Computed values

With DFT-HSE06, we obtain for substitutional Cl on the Br site in vacancy-ordered double perovskite cesium hexabromotellurate (substituted fraction x = 1/24) an a-axis lattice constant of 11.17 Å, an average distance from the dopant atom to the nearest neighboring atom of 2.534 Å and a volume change per atom of -0.402 %.

Calculations on a nanosheet of antimony sulfide (P2₁/m) (number of layers: 1) with r²SCAN+rVV10 yield a cleaving energy of 0.39 J/m^2.